When a surface Ta atom (bonded to 9 Ta, and to N of the adsorbate; 0.1 Å above the adsorbate-free surface's top heavy atom; one of 2 alike) beside adsorbed atomic N on bare Ta(110) (coverage 0.81 per nm²) is calculated with RPBE ΔSCF on r2SCAN+rVV10 geometries, the Ta 4f7/2 core-level binding energy (CLBE, Fermi-level reference, aligned to one measured peak) is 22.02 eV and the Ta 4f7/2 core-level shift with respect to the substrate line is 0.46 eV.